DFT results

- Hf5CN4(001) slab (I4/m), 6.8 Å thick: MACE-MPA-0 (machine-learned potential) surface formation energy 1.5 J m-2
- stishovite (silicon dioxide), (110) face, 9.0 Å thick: non-SCC DFTB (tight binding) surface formation energy 0.7 J m-2 [experiment: SiO2 (phase not stated): mean surface energy 0.2577 J/m² (powder, filler surface in air, sum of dispersion and polar components, gravimetric wetting measurement)]
- D022 tantalum trialuminide(100) slab, 3.9 Å thick: PET-OMat-S (machine-learned potential) surface formation energy 1.8 J m-2
- cadmium manganese telluride CdMnTe2 (P-3m1), (10-10) face, 3.7 Å thick: MACE-MPA-0 (machine-learned potential) (remark: not the ground state) surface formation energy 0.3 J m-2
- Fe (Fm-3m), (001) surface, 8.5 Å film: DFT (PBEsol) (remark: doubtful) surface formation energy 3.9 J m-2 [experiment: Fe (δ, Im-3m): mean surface energy 2.08 J/m² (at the melting point)]
- InAl3As4 (Cm), (010) surface, 10.2 Å film: r2SCAN meta-GGA (remark: doubtful: it includes the strain energy of another functional's geometry) surface formation energy 0.7 J m-2
- Au-Cu-Sn compound AuCuSn2 (Pnnm), (001) face, 6.4 Å thick: DFT-LDA (remark: doubtful: it includes the strain energy of another functional's geometry) surface formation energy 1.2 J m-2
- barium palladium oxide Ba2PdO3 (Immm), (010) face, 6.2 Å thick: DFT (PBE) surface formation energy 0.9 J m-2
- yttrium scandium aluminum nitride YScAl2N4 (R-3m), (11-20) face, 4.7 Å thick: MACE-MPA-0+D3(BJ) (machine-learned potential) surface formation energy 2.8 J m-2
- Be3CdS3Se(11-20) slab (R3m), 3.6 Å thick: PET-OMat-S (machine-learned potential) surface formation energy 0.1 J m-2
- Sr2OS (R-3m), (11-20) surface, 5.9 Å film: DFT (PBE) surface formation energy 0.9 J m-2
- B33 ZrNi (Cmcm), (001) surface, 10.0 Å film: r2SCAN meta-GGA (remark: doubtful: it includes the strain energy of another functional's geometry) surface formation energy 2.0 J m-2
- tantalum titanium carbide TaTiC2 (P4/mmm), (110) face, 8.8 Å thick: DFT (PBEsol) surface formation energy 1.8 J m-2
- orthorhombic magnesium silicon nitride(100) slab, 5.3 Å thick: PET-OMat-S+D3(BJ) (machine-learned potential) surface formation energy 2.2 J m-2
- 2-manganese tetraphosphide(001) slab, 9.8 Å thick: PET-OMat-S (machine-learned potential) surface formation energy 1.6 J m-2
- BaSbBr(010) slab (Fdd2), 5.1 Å thick: PW91 surface formation energy 0.3 J m-2